Calculated properties

| Formula | Symmetry | Theory | Result |
|---|---|---|---|
| NiPt2 | Pnma | r2SCAN meta-GGA | mean Bader basin volume (Ni) 9.9 Å³; mean Bader basin volume (Pt) 16.1 Å³ |
| Cu8TeS4 | Cm | r2SCAN meta-GGA | mean Bader basin volume (Cu) 13.6 Å³; mean Bader basin volume (Te) 33.6 Å³; mean Bader basin volume (S) 22.8 Å³ |
| Ag4InSb | F-43m | r2SCAN meta-GGA | mean Bader basin volume (Ag) 18.4 Å³; mean Bader basin volume (In) 22.1 Å³; mean Bader basin volume (Sb) 27.1 Å³ |
| Sr8Sb5At | I-4 | r2SCAN+rVV10 | mean Bader basin volume (Sr) 21.7 Å³; mean Bader basin volume (Sb) 55.2 Å³; mean Bader basin volume (At) 52.6 Å³ |
| VRhPt2 | P4/mmm | r2SCAN meta-GGA | mean Bader basin volume (V) 9.2 Å³; mean Bader basin volume (Rh) 14.6 Å³; mean Bader basin volume (Pt) 16.8 Å³ |
| Tl2InSbBr6 | R3 | r2SCAN+rVV10 | mean Bader basin volume (Tl) 34.2 Å³; mean Bader basin volume (In) 28.6 Å³; mean Bader basin volume (Sb) 21.8 Å³; mean Bader basin volume (Br) 37.2 Å³ |
| Cs2YGaI6 | Fm-3m | r2SCAN+rVV10 | mean Bader basin volume (Cs) 45.4 Å³; mean Bader basin volume (Y) 15.6 Å³; mean Bader basin volume (Ga) 21.4 Å³; mean Bader basin volume (I) 54.1 Å³ |
| TlInCl3 | P-3 | r2SCAN+rVV10 | mean Bader basin volume (Tl) 31.9 Å³; mean Bader basin volume (In) 19.8 Å³; mean Bader basin volume (Cl) 32.0 Å³ |
| Li4Zn2F9 | P-3c1 | r2SCAN meta-GGA | mean Bader basin volume (Li) 2.9 Å³; mean Bader basin volume (Zn) 8.1 Å³; mean Bader basin volume (F) 13.3 Å³ |
| stannite-type Cu2CoGeSe4 | - | r2SCAN meta-GGA | mean Bader basin volume (Cu) 14.8 Å³; mean Bader basin volume (Co) 14.5 Å³; mean Bader basin volume (Ge) 16.7 Å³; mean Bader basin volume (Se) 27.5 Å³ |
| KHg2AlBr4 | P1 | r2SCAN+rVV10 | mean Bader basin volume (K) 22.6 Å³; mean Bader basin volume (Hg) 39.2 Å³; mean Bader basin volume (Al) 5.3 Å³; mean Bader basin volume (Br) 40.4 Å³ |
| C12H16Cs2N12O16Zn | C2/m | r2SCAN+rVV10 | mean Bader basin volume (Cs) 35.9 Å³; mean Bader basin volume (Zn) 9.1 Å³; mean Bader basin volume (C) 4.0 Å³; mean Bader basin volume (O) 17.5 Å³; mean Bader basin volume (N) 13.4 Å³; mean Bader basin volume (H) 2.0 Å³ |